Computed values

MEAM (force field) run on Zr (Fm-3m) finished: energy relative to bcc = 35.71 meV atom⁻¹
GGA-PBE run on silver antimony telluride (R3m) finished: formation enthalpy = 0.00 eV atom⁻¹; vs measured: AgSbTe2 (Fm-3m): formation enthalpy = -44.5 kJ/mol (298 K, EMF)
PET-OMat-S (machine-learned potential) run on Na3BN2 (P21/c), +1.6% biaxial strain in the (100) plane finished: E_strain = 1.766 meV atom⁻¹, average in-plane normal stress (+ tensile, − compressive) = 1.192 GPa
r²SCAN run on BaPt2 (Fd-3m) finished: Poisson's ratio νH in the Hill approximation = 0.339, longitudinal acoustic velocity (polycrystalline average) = 3.509 km/s, transverse elastic wave velocity in the polycrystal = 1.730 km/s, ΘD (elastic) = 207.8 K